Computed values

At the r2SCAN level, BaIr2Sb2 in P21/m shows an average QTAIM atomic volume of Ba of 24.1 Å^3, an average QTAIM atomic volume of Ir of 24.3 Å^3 and an average QTAIM atomic volume of Sb of 21.8 Å^3.

At the r2SCAN level, barium ethanedioate in P-1 shows an average QTAIM atomic volume of Ba of 24.7 Å^3, an average QTAIM atomic volume of C of 5.3 Å^3 and an average QTAIM atomic volume of O of 16.3 Å^3.

At the r2SCAN level, Co3HfSi2 in P6/mmm shows an average QTAIM atomic volume of Hf of 13.3 Å^3, an average QTAIM atomic volume of Co of 12.8 Å^3 and an average QTAIM atomic volume of Si of 11.4 Å^3.

At the r2SCAN level, pyrochlore Rh2Pb2O7 shows an average QTAIM atomic volume of Pb of 15.4 Å^3, an average QTAIM atomic volume of Rh of 11.3 Å^3 and an average QTAIM atomic volume of O of 11.1 Å^3.

According to r2SCAN, Hf2Co in Fd-3m has an average QTAIM atomic volume of Hf of 16.6 Å^3 and an average QTAIM atomic volume of Co of 20.3 Å^3.

According to r2SCAN+rVV10, Y5As4Te in Immm has an average QTAIM atomic volume of Y of 15.8 Å^3, an average QTAIM atomic volume of As of 34.0 Å^3 and an average QTAIM atomic volume of Te of 37.9 Å^3.

According to r2SCAN, AgZnGaS3 in Cm has an average QTAIM atomic volume of Ag of 21.7 Å^3, an average QTAIM atomic volume of Zn of 13.1 Å^3, an average QTAIM atomic volume of Ga of 12.6 Å^3 and an average QTAIM atomic volume of S of 25.9 Å^3.

At the r2SCAN+rVV10 level, La2BiAs in P63/mmc shows an average QTAIM atomic volume of La of 24.3 Å^3, an average QTAIM atomic volume of Bi of 46.6 Å^3 and an average QTAIM atomic volume of As of 37.8 Å^3.